Simulation summary

[r²SCAN] orthorhombic AuGaTi2 (Cmcm) (remark: the magnetic order is undecided): magnetic moment = 0.0 μB/atom
[r²SCAN] orthorhombic AgGa3Y4 (Imma) (remark: the magnetic order is undecided): magnetic moment = 0.1 μB/atom
[r²SCAN] Y7NiB13 (P-6): magnetic moment = 0.0 μB/atom
[r²SCAN] monoclinic O6SiSnZr (P2/c): magnetic moment = 0.0 μB/atom
[r2SCAN+U] orthorhombic Co2MgO3 (Cmmm): magnetic moment = 0.0 μB/atom
[r²SCAN] rhombohedral La3PtRh2 (R-3c): magnetic moment = 0.0 μB/atom
[r2SCAN+rVV10] monoclinic Cd3F2H6O6Pt (C2/m): magnetic moment = 0.0 μB/atom
[r²SCAN] Rh(BF4)F2 (I4/mcm) (remark: the magnetic order is undecided): magnetic moment = 0.3 μB/atom